At the harmonic transition-state theory on RPBE//rev-vdW-DF2 level, the reaction Ru(tmm)(CO)3* → Ru(CO)3* + tmm* on Ru(0001) precovered with 7.5 CO per nm² (1.59 nm² cell, tmm: trimethylenemethane) (remark: a lower path may have been missed; only an estimate, as no saddle converged; may be too fast, as any rise to the separated fragments isn't counted) shows a log10 of the probability of reaction per impinging gas molecule at 300 °C, provided the layer does not block it of -30.1.
At the DD-PBE0 on HSE06 geometries level, the point defect Pt_Mg in rock-salt MgO (charge +1, spin 1/2, about D4h symmetry, nucleus: O with 1 Pt at 2.06 Å and 5 Mg at 2.13 to 2.18 Å, 2.06 Å from the atom with the most spin, mean of 4 alike) shows a ¹⁷O A_iso of -8.69 MHz, an anisotropic ¹⁷O hyperfine coupling constant b (A∥ = a + 2b) of -2.69 MHz, a CQ(¹⁷O) of -6.25 MHz and a net unpaired spin inside the atomic Voronoi polyhedron of 0.010 electrons.
At the HISS level, the Sn_Si–Cu_i complex in c-Si (N↑ − N↓ equivalent to 0 μB at q = +1 and 1 μB at q = 0) (remark: depends on the cell's size; from an extrapolated curve; such barriers missed their lab check, and real ones can be far lower) shows an electron capture barrier Eb (classical, CCD, initial charge state q = +1) of 0.17 eV.
According to HSE06, Cr on Ga's site in zinc-blende GaP (F-43m) (in its lowest form at each charge) (remark: not checked against measurements) has an Ω_rel for q = +1 with EF at the valence-band maximum of 0.3 Å^3, a relaxation volume ΔV_rel of the +1 charge state, Fermi energy at the conduction band edge of -2.9 Å^3, a slope of defect formation energy vs. (001) biaxial tensile strain, charge state +1, Fermi level at VBM of -2 meV/% and a dE^f/dε under [110] uniaxial tension, charge state +1, EF = EV of -1 meV/%.
According to DD-PBE0 on HSE06 geometries, interstitial Ir in β-Si3N4 (P63/m) (charge 0, spin 1/2, about C1 symmetry, nucleus: Si with 4 N at 1.72 to 1.77 Å, 2.69 Å from the atom with the most spin) (remark: the isotropic part lacks core polarization) has an isotropic hyperfine constant a(²⁹Si) of 2.16 MHz and a ²⁹Si dipolar hyperfine coupling T (A∥ = a_iso + 2T) of -0.32 MHz.
According to r2SCAN, an O atom (bonded to 1 Ga and 2 Zn; 3.08 Å from the defect) at an O vacancy (charge +2; the missing O was bonded to 3 Zn; nearest metals Zn at 1.8 Å, Zn at 1.9 Å, Ga at 3.0 Å, Ga at 3.1 Å and Ga at 3.2 Å) in amorphous Ga-Zn mixed oxide with a molar Ga-to-Zn ratio of 1:2 (remark: not checked against measurements; a learned potential made the glass; includes a lasting rearrangement of the glass; without the cell's charged background, about 0.2 eV higher per unit of positive charge; with the core hole its sign may differ) has an initial-state O 1s binding energy relative to the average for oxygen in the defect-free film of 0.15 eV and a change in the atom's initial-state O 1s binding energy on introducing the defect of 0.76 eV.
At the r2SCAN+rVV10 with HSE06 band edges level, the point defect Re_Bi in BiSbTe3 (#10) (ordered alloy) (remark: a charge may not be stable; this method missed its lab check) shows a lower end of the stable charge-state range of -1 e.
According to r2SCAN+rVV10, the band of the O-H stretch of hydrogen-bonded OH bonded to Si (the higher in wavenumber of 2 such; 2 modes per cell) at the reacting site before the step O-H* + HfCl4 → O-HfCl3* + HCl on α-quartz SiO2(0001) surface with 9.7 geminal silanols/nm² (simulation cell of 1.4 nm²) (remark: not checked against measurements) has an IR intensity per cell with the field normal to the surface of 0.0 km/mol.
According to RPBE on r2SCAN geometries, Ga diffusion by exchange with a vacancy in CMo (#187) (substituting for C, as a complex with a vacant C site) (remark: not checked against measurements; activation energies built on it missed their lab check) has a migration barrier within the (001) plane of 2.12 eV, an upper bound on the 3D migration barrier of 4.69 eV and a highest saddle-point energy for solute jumps, relative to the most stable solute–vacancy pair of 1.54 eV.
According to HSE06, an O vacancy near the interface of SiO2 on relaxed Si0.25Ge0.75(001) (3.1 Å from interface 1 in a-SiO2, coordinated by 2 Si) (remark: one site in one model; this method missed its lab check) has an isotropic hyperfine coupling constant A_iso of the 29Si nucleus with the most spin density, charge state +1 of -1226.8 MHz.
According to TASK on r2SCAN geometries, heavily C-doped GaAlAs2 (P-4m2) with 6.25% substitution on the Al sublattice (6.8×10²⁰ cm⁻³) (ordered alloy phase, periodic dopants in the neutral charge state, undoped r2SCAN lattice vectors, spin-orbit effects omitted) (remark: not checked against measurements) has a Γ-valley offset from the conduction band edge in the undoped material of 0.160 eV, a conduction valley shift (EΓ − Ec)_doped − (EΓ − Ec)_undoped of 0.171 eV, an undoped-host energy of the Γ–M conduction valley 0.94 of the way from Γ toward M, measured from the CBM of 0.352 eV and a doped-minus-undoped energy of the conduction valley at 0.94 of the way from Γ to M relative to the conduction band edge of 0.046 eV.
At the RPBE on rescaled r2SCAN geometries level, B bound to a monovacancy in Zr (#194) (B coordinated by 6 Zr, vacancy formation energy included, relative to α-rhombohedral boron) (remark: not checked against measurements; a site further from the vacancy may bind it more) shows a solution energy E_sol excluding zero-point energy of 1.49 eV.
At the r2SCAN+rVV10 level, wurtzite ZnO with Cd on 8.33% of the cation sites ((0001) film at +1% biaxial strain, one quasi-random Zn44Cd4O48 cell) shows a mean qB(Zn) of 1.29 e, a mean qB(Cd) of 1.22 e and a mean qB(O) of -1.28 e.
According to RPBE//r2SCAN+rVV10, the reaction WF4* → WF3* + F* (further dissociation; following WF6 → WF5* + F* and then WF5* → WF4* + F*; the grafted W is bonded to five Co of the surface) on Co(0001) surface, no adsorbates or surface termination groups (surface supercell of 0.84 nm²) (remark: not checked against measurements) has an E_rxn of 0.95 eV and a reaction energy for forming the product at the most favourable site found of 0.91 eV.
According to r2SCAN+rVV10, dicobalt hexacarbonyl tert-butylacetylene adsorbed on hydroxylated monoclinic HfO2(-111), with 2.3 terminal OH, 2.3 bridging OH and 2.3 H2O per nm² (coverage 0.76 per nm², intact) has a surface deformation energy of 0.08 eV, a deformation energy of the adsorbate of 0.09 eV, an E_int between the deformed adsorbate and surface of -1.16 eV and a nonlocal correlation contribution to the adsorption energy (dispersion) of -0.72 eV.
At the LDA level, wurtzite ZnO co-doped with Na (25% of cation sites) and Al (25% of cation sites) (unstressed, disorder represented by a single Zn24Na12Al12O48 quasirandom cell) (remark: not checked against measurements) shows a stiffened longitudinal acoustic velocity along c of 6.48 km s⁻¹.
At the HSE06 level, the point defect Mn_Ga in AlAs8Ga7 (#216) (ordered compound, not a random alloy, Wyckoff site 4a, 4 × As at d_avg = 2.46 Å) (remark: spin-orbit coupling matters here, and is left out; may be too deep; less sure for a partly filled d or f shell; this method missed its lab check) shows an ε(0/−) − Ev of 0.28 eV and an Ec − ε(0/−) of 1.20 eV.
At the RPBE level, a single Ir adatom on bare C54-TiSi2(001) (remark: the same calculation in r2SCAN+rVV10 missed its lab check on metal adatoms; the adatom is metastable, as it's lower once it enters or rearranges the surface; the thin slab distorts; the surface is metastable, as it has a lower form) shows an Ead, free-atom reference (negative for exothermic adsorption) of -6.795 eV.
At the binary-encounter-Bethe (BEB) theory on G0W0 levels//ωB97X-D3(BJ) level, gaseous CH2I (name: iodomethyl radical) (remark: this method missed its lab check) shows a maximum total electron-impact ionization cross section of 8.40 Å².
According to r2SCAN, substitutional Cd on the Al site at a pure-edge threading dislocation (b = a) in AlN (#186) (Burgers vector 1/3⟨11-20⟩, line along [0001], glide plane (1-100), core structure: 4 ring, one defect per 10.0 Å of line) has a nearest-neighbour distance of Cd in the bulk, charge state -1 of 2.17 Å and a Löwdin charge of Cd in the bulk, charge state -1 of 1.56 e.
According to r2SCAN+rVV10, antipolar orthorhombic (Pbca) ZrO2 with C on 1.56% of the anion sites and compensating vacancies on 1.56% of the O sites (stress-free, Zr32CO62 cell) has a Zr effective coordination number of 6.7, a d_mean(Zr), bond length of 2.150 Å, an O effective coordination number of 3.4, a d_mean(O), bond length of 2.148 Å, a C effective coordination number of 3.9 and a d_mean(C), bond length of 2.152 Å.
According to PBEsol, Al on Ge's site next to interstitial F in diamond-cubic Ge (Fd-3m) (at the measured lattice, charge -2, C3v symmetry, local vibrational mode: the 2nd highest of 2, 2-fold degenerate) has a harmonic frequency calculated in the 64-atom host supercell with one k-point of 386 1/cm.
At the r2SCAN level, BP:Te (F-43m, [Te] = 1.3×10²¹ cm⁻³, 3.12% of the P sublattice) (periodic dopants in the neutral charge state, lattice vectors of the r2SCAN-relaxed undoped host) (remark: the same calculation in HSE06 missed its lab check) shows a change in the electron optical mass on including SOC (rigid bands of the undoped host filled with as many electrons) of 0.0 %.
According to r2SCAN, an O atom (bonded to 4 In; to 3 In without the defect; 3.36 Å from the defect) at an O vacancy (charge 0; the missing O was bonded to 2 In, 1 Ga and 1 Zn; nearest metals In at 1.9 Å, Ga at 2.2 Å, Zn at 2.4 Å, In at 2.8 Å and Ga at 3.5 Å) in amorphous mixed oxide of indium, gallium and zinc in the atomic proportions 2:3:1 (remark: not checked against measurements; a learned potential made the glass; with the core hole its sign may differ) has an initial-state O 1s binding energy relative to the average for oxygen in the defect-free film of -0.26 eV and a change in the atom's initial-state O 1s binding energy on introducing the defect of 0.19 eV.
According to RPBE//rev-vdW-DF2, CH2C(OH)CHCO* → CH2C(O)CHCO* + H* on Rh(100) has an Ea from the adsorbed reactant of 0.51 eV and a transition-state energy referenced to the vapor-phase reactant of -1.17 eV.
At the r2SCAN level, the B_Ga–O_N complex in wurtzite GaN (charge state +1, Cs symmetry) shows a ⟨d(B–N)⟩ over 3 N neighbors of the defect B of 1.532 Å, a ⟨d(O–Ga)⟩ over 3 Ga neighbors of the defect O of 1.929 Å and a total magnetic moment (spin contribution) of 0 μ_B.
According to rev-vdW-DF2, adsorbed H2O + adsorbed I → adsorbed HI + adsorbed OH on Al-terminated NiAl(100) (remark: this method missed its lab check; a lower minimum lies just before the saddle; no saddle was found on the path) has an energy of the highest point on the proposed path relative to the reactants adsorbed separately of 0.89 eV.
At the r2SCAN on HSE06 geometries level, Al on Si's site in ZrSiO4 (I41/amd) (charge 0, spin 1/2, about Cs symmetry, nucleus: Zr with 8 O at 2.07 to 2.30 Å, 2.22 Å from the atom with the most spin) (remark: a lower, rearranged state exists; the sign means little, as η is near 1) shows a CQ(⁹¹Zr) of -17.1 MHz.
At the r2SCAN-D4//ωB97X-D3(BJ) level, the gas-phase dissociation SbH2(NHtBu) → SbH2 + NHtBu (remark: not checked against measurements) shows a bond dissociation energy at 0 K of 2.10 eV.
According to HISS, the C_i–C_i complex in 4H-CSi (N↑ − N↓ equivalent to 0 μB at q = +2 and 1 μB at q = +1) (remark: such values missed their lab check) has a lattice relaxation energy in charge state +2, starting from the relaxed structure of charge state +1 of 0.60 eV, a S (q = +2, from the q = +1 geometry) of 7.3, an effective harmonic phonon energy of the q = +2 potential energy curve in the +2/+1 configuration coordinate diagram of 77 meV, a lattice relaxation energy in charge state +1, starting from the relaxed structure of charge state +2 of 0.79 eV, a S (q = +1, from the q = +2 geometry) of 7.9 and an effective harmonic phonon energy of the q = +1 potential energy curve in the +2/+1 configuration coordinate diagram of 97 meV.
According to r2SCAN on HSE06 geometries, W on Zr's site in monoclinic ZrO2 (P21/c) (charge 0, spin 1, about C1 symmetry, nucleus: Zr with 7 O at 2.05 to 2.28 Å, 3.44 Å from the atom with the most spin) has a net unpaired spin inside the atomic Voronoi polyhedron of 0.011 electrons.
According to r2SCAN, the B_Si–Si_Hf complex in hafnon (HfO4Si) (charge state -2, Cs symmetry) has a ⟨d(B–O)⟩ over 2 O neighbors of the defect B of 1.457 Å and a total magnetic moment (spin contribution) of 1 μ_B.